Computed values

r²SCAN+rVV10 on rev-vdW-DF2 geometries gives an ordered monolayer of the alcohol C8H18O (R-OH → RO* + ½ H2, R = octyl) on unmodified TiN (100) surface (remark: not checked against measurements; a small difference, which magnifies errors) a reaction energy per added molecule (on going from 3.20 to 3.74 per nm², negative if favourable) of -2.6 eV and a reaction energy per added molecule (on going from 3.74 to 4.48 per nm², negative if favourable) of -2.0 eV.
PBEsol on HSE06 geometries predicts that C on O's site next to Ti on Hf's site in HfZrO4 (Pc) (polar orthorhombic phase, Hf and Zr in alternate (001) planes, charge +1, spin 1/2, on the O site with 2 Hf and 1 Zr at a mean 2.11 Å, about C1 symmetry, nucleus: O with 2 Zr at 2.00 to 2.08 Å and 1 Ti at 2.33 Å, 2.64 Å from the atom with the most spin) (remark: this charge is never the stable one) has an isotropic ¹⁷O hyperfine coupling a of -11.3 MHz, an axial ¹⁷O hyperfine coupling b (A∥ = a + 2b) of -4.32 MHz and a net spin on the atom (in its Voronoi cell) of 0.032 electrons.
r²SCAN+rVV10//rev-vdW-DF2 gives the elementary step SiH2I2* → SiH2I* + I* on NbSi2(10-12) (Si termination) with CH3 pre-adsorbed at 7.8 per nm² (1.53 nm² surface supercell) (remark: the same calculation in rev-vdW-DF2 missed its lab check on clean surfaces' barriers; the surface itself rearranges; an adsorbed state may be short-lived; it may split as it lands; the saddle has no imaginary mode on a rigid slab; the layer rearranges into a higher form than its reference, and a lower one may exist; may include a further rebuilding of the surface; an earlier saddle may be higher) an activation barrier from the adsorbed reactant of 0.88 eV.
optB86b-vdW on r²SCAN geometries predicts that a Cu substitutional on Rh in RhAl (Pm-3m, cubic) (remark: not checked against measurements) has a solution energy (against bulk Cu and bulk Rh) of 2.02 eV.